1. Si0.5Ge0.5(100)-(2×1) fully H-terminated on the dimers, with 6.5 Cl per nm² on former H sites, recoil ejection of GeCl from the surface, one run with GeCl recoiling as a unit at an initial 7.902 eV along the outward normal, bound to the surface by 3 Ge–Si bonds, its Ge starting 2.09 Å below the uppermost atom, 1.22 nm² supercell at 0 K: r²SCAN molecular dynamics greatest force pulling the GeCl back 4.10 eV/Å, rise of the GeCl at the greatest force 1.13 Å, angle of its flight from the normal (as the GeCl comes clear) 36 degrees, kinetic energy of its lateral motion (as the GeCl comes clear) 0.19 eV, kinetic energy of its rotation and vibration (as the GeCl comes clear) 0.16 eV, kinetic energy of the slab (as the GeCl comes clear) 1.15 eV